First-principles data

[Cu(CN)(H$_2$O)$_4$]⁺(aq), square pyramidal, doublet, ligand bound by 1 C; ligand, in any protonation state: cyanide / B3LYP-D4/C-PCM with no outer waters / bond length from Cu to the ligand's C: 1.961 Å / shortest bond length from Cu to water: 2.037 Å / longest bond length from Cu to water: 2.263 Å
aqueous species Cu(CN)$_2$(H$_2$O)$_2$⁻, roughly seesaw, singlet, ligand bound by 2 C; ligand, in any protonation state: cyanide / B3LYP-D4/C-PCM with no outer waters / bond length from Cu to the ligand's C: 1.920 Å / bond length from Cu to water: 2.491 Å